Computed values

InPtSr in P31m, Pb incorporated on the In sublattice (Pb_In), site fraction 1/9
functional: PBEsol
density of electronic states g(E) within roughly 0.4 eV on either side of the Fermi level: 0.493 states/eV per atom

AlAg3 in C2/c, (001) facet, 9.4 Å thick layer
functional: HSE06
work function Φ: 4.52 eV

PtV7 in Im-3m, Cu incorporated on the Pt sublattice (Cu_Pt), site fraction 1/4
functional: HSE06
substitutional energy: 3.08 eV

PdCoTiZr in P4mm
functional: WC
density of electronic states g(E) within roughly 0.2 eV on either side of the Fermi level: 0.882 states/eV per atom
mean carrier speed at the Fermi energy: 2.850 10⁵ m/s

ZrCl, neutral Cl antisite on the Zr site (Cl_Zr) in a sheet, 36-atom cell, Zr-rich growth conditions
functional: r²SCAN
defect formation enthalpy ΔHf: 3.12 eV

Al2Te3 in Cc, (010) facet, 19.0 Å thick layer
functional: LAK
remark: doubtful: it includes the strain energy of another functional's geometry
surface energy: 0.36 J/m2

Sn6InRh4 in I-42m, (001) facet, 4.8 Å thick layer
functional: r²SCAN
nearest-neighbor distance averaged over all atoms: 2.638 angstrom
slab thickness between the outermost nuclei: 4.032 angstrom
shortest interatomic distance: 2.573 angstrom

IrY2Si in Amm2
functional: r2SCAN+D3(BJ)-ATM+SOC
remark: doubtful: it includes the strain energy of another functional's geometry
E_f: -0.95 eV per atom

SnCs2Cl2At2 in I4/mmm
functional: TM
theoretical minimum vertical band gap: 1.578 eV

BiYO4 in P2/c, (001) facet, 8.2 Å thick layer
functional: PBEsol
ionization energy: 7.27 eV

Co3SrGe2 in P6/mmm, Al incorporated on the Ge sublattice (Al_Ge), site fraction 1/12
functional: PBEsol
substitutional energy: 0.47 eV

CuNi3Y2 in P6_3/mmc
functional: r2SCAN+rVV10
atomic volume: 15.3 Å^3/atom

triclinic NbBiO4, Gd incorporated on the Nb sublattice (Gd_Nb) (site 2 of 2), site fraction 1/4
functional: SevenNet-0 (machine-learned potential)
substitutional energy: 1.09 eV

LaCaPTe in R3m, neutral missing La atom (v_La), relative to the pure elements, supercell of 28 atoms
functional: AM05
remark: doubtful: it includes the strain energy of another functional's geometry
defect formation enthalpy ΔHf: 7.22 eV

PtRbO6I in P312
functional: MACE-MPA-0 (machine-learned potential)
frequency of the lowest Γ-point optical mode (negative values denote imaginary frequencies): 59.73 cm⁻¹

Bi4Y5Se in I4/m, (100) facet, 14.5 Å thick layer
functional: HISS
work function Φ: 3.49 eV